Calculated properties

SrZnPdF6 (P312), (10-11) surface, ending in F over F and Pd, from the bulk band edges by r2SCAN => E_vac − E_CBM 4.38 eV
anorpiment (As2S3), (001) slab, terminated by S over As, S, As, S and S, from the bulk band edges by HSE06 => E_vac − E_CBM 3.40 eV
MnP4 (Cc), (010) surface, ending in 2 P over P, from the bulk band edges by HSE06 => E_vac − E_CBM 3.96 eV
Ag2PdSnF8 (P-1, triclinic), (100) slab, terminated by Ag over F, from the bulk band edges by r2SCAN => E_vac − E_CBM 5.39 eV
PbBiVO5 (C2/m, monoclinic), (001) slab, terminated by O over V, from the bulk band edges by r2SCAN => E_vac − E_CBM 4.80 eV
Sr4FeSbO8 (Cmmm, orthorhombic), (110) slab, terminated by a half layer of Fe over Sr, from the bulk band edges by HSE06 => E_vac − E_CBM 0.76 eV
WMoF6 (R-3, rhombohedral), (01-12) slab, terminated by 2 F over WMo, from the bulk band edges by HSE06 => E_vac − E_CBM 2.46 eV
syngenite K2Ca(SO4)2·H2O, (011) slab, terminated by H (out of H2O) over O, OH (out of H2O) and O, from the bulk band edges by r2SCAN => E_vac − E_CBM 0.13 eV
RuSbAs (Pmn21, orthorhombic), (011) slab, terminated by As over As and Ru, from the bulk band edges by HSE06 => E_vac − E_CBM 4.63 eV
Hf3Sn2S8 (C2/m, monoclinic), (100) slab, terminated by Sn over 4 S, from the bulk band edges by HSE06 => E_vac − E_CBM 3.94 eV
Ca2SeS (R-3m), (10-14) surface, ending in Ca2SeS over Ca2SeS, from the bulk band edges by HSE06 => E_vac − E_CBM 2.13 eV
wollastonite (CaSiO3) (P-1, triclinic), (001) slab, terminated by O over Ca and SiO, from the bulk band edges by r2SCAN => E_vac − E_CBM 0.95 eV